DFT results

Ga-Zn-O in the amorphous phase (Ga:Zn at. ratio 1:1), H atom (neighbours Zn at 1.59 Å (which has 4 O); nearest O at 2.61 and 2.66 Å) at interstitial H (charge -1; as H on metal; nearest metals Zn at 1.6 Å, Ga at 2.6 Å, Zn at 2.6 Å, Zn at 3.0 Å and Ga at 3.1 Å) by LAK on r2SCAN geometries (remark: such values missed their lab check, which had only other elements; a learned potential made the glass; usually not the lowest form at this charge) → quadrupole coupling C_Q of ²H 0.065 MHz, field-gradient asymmetry η 0.04
SiH3I adsorbed on Si-terminated NbSi2(10-12) by detailed balance with unit sticking on rev-vdW-DF2 (remark: this method missed its lab check on binding energies; some starts fell apart, so it may be short-lived) → log10 of the desorption rate constant in s⁻¹ (200 °C) 10.7, log10 of the desorption rate constant in s⁻¹ (300 °C) 11.5, log10 of the desorption rate constant in s⁻¹ (400 °C) 12.0
supported Co_6 cluster on 1L HfS₂ (1T polytype), unreacted with the surface by PBEsol (remark: the same calculation in r2SCAN+rVV10 missed its lab check; a larger cell may hold a lower, longer shape; rests on an intact structure that is metastable against reacting with the surface; the program warned about an electronic state; the flat form isn't level) → energy of the heaped or upright form less the flat-lying form 0.12 eV
freestanding (011)-oriented antipolar Pbca ZrO₂ thin film with a thickness of 8 cation layers, top and bottom surfaces each with 3 H₂O added per 74 Å², Miller indices of the 10.1 × 5.3 × 5.1 Å cell by r2SCAN+rVV10 (remark: not checked against measurements; sensitive to the arrangement of H; the k-mesh can miss a band edge) → ionisation energy (face with the higher vacuum level) 6.67 eV, ionisation energy (face with the lower vacuum level) 6.64 eV, electron affinity (face with the higher vacuum level) 2.37 eV, electron affinity (face with the lower vacuum level) 2.34 eV, calculated band gap (counting any surface states) 4.3 eV
INT2 structure on the aqueous-phase pathway for Al–O scission of Al(OH)F(H₂O)-OAl(OH)₂(H₂O) (a molecular model of Al₂O₃) by the HF₂⁻ anion, 3 further explicit waters, etchant at 1 mol/L, a path on which the metal first binds the new group; at this point: with the bond whole and a new group other than water on the metal by B3LYP-D4/C-PCM → Al-O distance (bond to the leaving group) 1.948 Å
AlN₂Ti (I4₁/amd, No. 141), Au on the Ti site, alloy with an ordered atomic arrangement by PBEsol on r2SCAN geometries (remark: not checked against measurements) → solution energy (against bulk Au and bulk Ti) 8.27 eV
C/Rh(111) adsorption system (θ_C = 1/4 ML) by PBEsol (remark: the added element's arrangement is assumed) → work function 5.7 eV
β-silicon nitride (P6₃/m, No. 176), Ca on the Si site, N_defect = 1e20 cm^-3, charge state -2, free-carrier scattering omitted by r2SCAN + T-matrix and Boltzmann transport (remark: this method missed its lab check on dopants that give free carriers; the defect's scattering is probably a little low; this method makes the pure crystal's conductivity far too high) → lattice thermal conductivity at 300 K (perpendicular to c) 43.7 W/(m K), lattice thermal conductivity at 300 K (along c) 77.9 W/(m K)
bare RuAl(110), O atom (in C5MoO5; bonded to C and Mo) of reacted Mo(CO)6 (split into C5MoO5 (on Al and Ru) and CO (on Al and Ru)), coverage 1.00 per nm² by RPBE ΔSCF on r2SCAN+rVV10 geometries (remark: its lab check passed, but had no case like this; other products may be lower) → core-level O 1s binding energy (from the Fermi level, calibrated to one measured line) 531.01 eV
a-InGaZnO (In:Ga:Zn = 3:2:1), O atom (bonded to 3 In and 1 Ga at 1.85 to 2.32 Å), pristine structure from quench run 2 by LAK on r2SCAN geometries (remark: such values missed their lab check; a learned potential made the glass; the sign means little, as η is near 1) → quadrupole coupling C_Q of ¹⁷O -2.60 MHz
alpha-quartz silicon dioxide (P3₂21, No. 154), Pt interstitial, charge -1, spin 1/2, about C1 symmetry, nucleus: O with 2 Si at 1.61 Å, 2.81 Å from the atom with the most spin by r2SCAN on HSE06 geometries (remark: this charge is never the stable one) → quadrupole coupling eQVzz/h of ¹⁷O -5.57 MHz, net spin on the atom (in its Voronoi cell) 0.013 electrons
bare (0001) face of ruthenium, MoO2Cl2 adsorbed on a full inhibitor layer of trimethoxy(propyl)silane (bound by Si(nPr)(OMe)3 → SiC6H15O3* + ½ H2; 1.9 per nm²), less one molecule per cell,, surface cell area 1.57 nm² by rev-vdW-DF2//r2SCAN+rVV10 (remark: not checked against measurements) → molecular adsorption energy (negative if bound) -2.89 eV
single gas-phase pair of neutral Sc and Au atoms, ΔE = E_pair − ΣE_atom, lowest electronic state identified by scalar-relativistic CCSD(T) (remark: not checked against measurements) → interaction energy (1.6 Å apart) 10.31 eV, interaction energy (1.8 Å apart) 2.776 eV, interaction energy (2 Å apart) -0.544 eV, interaction energy (2.2 Å apart) -1.908 eV
gas-phase dissociative electron attachment e⁻ + GaBr3(OMe2) → GaBr3⁻ + Me2O by B2GP-PLYP-D3(BJ)//ωB97X-D3(BJ) (remark: not checked against measurements) → thermochemical threshold energy at 0 K -0.94 eV
layered hexagonal (held flat) AlN with Y on 25% of the cation sites, with the dopants filling whole columns along c, stress-free, Al36Y12N48 cell by HSE06 on r2SCAN+rVV10 geometries (remark: not checked against measurements) → highest filled level relative to the wurtzite phase's (aligned at the anions) 1.18 eV, lowest empty level relative to the wurtzite phase's (aligned at the anions) -0.60 eV
SiCl₃I* -> SiCl₃* + I* on IrSi(011) with Si termination, in the b < a < c setting by rev-vdW-DF2 (remark: this method missed its lab check) → activation barrier from the adsorbed reactant 0.29 eV, energy of the transition state relative to the gas-phase reactant -0.34 eV